r²SCAN gives CuAgCl6 (R-3) an average volume per atom of 22.5 Å3/atom.